DFT results

With r2SCAN+rVV10, we obtain for a single bismuth atom on the (110) face of tungsten a d$_{TS}$(ad–W), shortest, lowest-barrier hop of 2.77 Å, a perpendicular height at the transition state for the most favourable hop, referenced to the clean surface's highest atom of 2.38 Å, a net atomic charge from Bader analysis at the saddle of the easiest hop of -0.12 e and a magnitude of the adatom's Hirshfeld magnetic moment (spin only) at the easiest hop's transition state of 0.00 μ_B.